DFT results

r²SCAN gives Na2AgCl3 (#69) a C44 of 11.12 GPa, a Poisson's ratio (Hill) of 0.315, a polycrystalline longitudinal elastic wave velocity v_l of 4.053 km s⁻¹, a transverse acoustic velocity v_T in polycrystalline form of 2.108 km s⁻¹ and a Debye temperature from elastic constants of 251.5 K.
PET-OMat-S (machine-learned potential) gives a (010)-oriented Fe3B4 surface (#71) (5.9 Å film) a surface energy per unit area of 2.7 J m-2.
optB88-vdW gives a S_Se center in ordered InTe0.5Se0.5 (#166) (1 in 7) (remark: doubtful: it includes the strain energy of another functional's geometry) a substitutional energy of -0.1 eV.
sX-LDA predicts that a (11-20)-oriented ordered Mg0.5Hg0.5I surface (#166) (6.1 Å film) has an ionization potential of 6.0 eV.
SOGGA11 predicts that a Ga_Hg center (site 2 of 2) in ordered Cd0.25Hg0.75Te (#115) (1 in 12) has a substitutional energy of 0.5 eV.
SevenNet-0+D3(BJ) (machine-learned potential) gives YHBrI (#164) an atomic volume of 24 Å^3/atom.
r²SCAN+SOC gives MgSnP (#166) a theoretical E_g of 0.0 eV.
HSE predicts that a V_Ti^{0} center (next to 1 C and 3 N) in Ti8C2N3 (#12) (26-atom cell) has a D(E) averaged from about 0.4 eV below to about 0.4 eV above E_F of 0.320 states/eV per atom.
r²SCAN+D3(BJ) predicts that Bi2Te2O (C2/m) has an atomic volume of 28 Å^3/atom.
GGA-PBEsol predicts that Ni2CuAl4 (#160) has an atomic volume of 13 Å^3/atom.
PET-MAD-S 1.6 (machine-learned potential) gives Ca4InSb (P4/mmm) a heat of formation of -0.8 eV per atom.
GGA-PBEsol gives Cu8GaAl2 (#2) (remark: doubtful: it relaxed to a cell whose proportions differ from the given one's by over 8%) a theoretical E_g of 0.0 eV.